Simulation summary

| Compound | Symmetry | Functional | Result |
|---|---|---|---|
| La₂IrPtZn₄ | Amm2 | DFT-r2SCAN | worst-axis resistivity scaling figure of merit ρ0 × λ 26.9 ×10⁻¹⁶ Ω m² |
| La₃Rh₇Sn₂ | R3̄m | DFT-r2SCAN | worst-axis resistivity scaling figure of merit ρ0 × λ 21.2 ×10⁻¹⁶ Ω m² |
| Pt₃P₂ | C2/c | DFT-r2SCAN | worst-axis resistivity scaling figure of merit ρ0 × λ 27.6 ×10⁻¹⁶ Ω m² |
| Fe₂VGa | P4/mmm | DFT-r2SCAN | worst-axis resistivity scaling figure of merit ρ0 × λ 68.1 ×10⁻¹⁶ Ω m² |
| La₃IrPd₂Sn₃ | P6̄2m | DFT-r2SCAN | worst-axis resistivity scaling figure of merit ρ0 × λ 41.2 ×10⁻¹⁶ Ω m² |
| ScAl₃ | I4/mmm | DFT-r2SCAN | worst-axis resistivity scaling figure of merit ρ0 × λ 15.0 ×10⁻¹⁶ Ω m² |
| AgPdPt₂O₆ | Cmmm | DFT-r2SCAN | worst-axis resistivity scaling figure of merit ρ0 × λ 44.9 ×10⁻¹⁶ Ω m²; spin polarisation of the current -46 % |
| Y₃Au₂Ga₄ | C2/m | DFT-r2SCAN | worst-axis resistivity scaling figure of merit ρ0 × λ 38.4 ×10⁻¹⁶ Ω m² |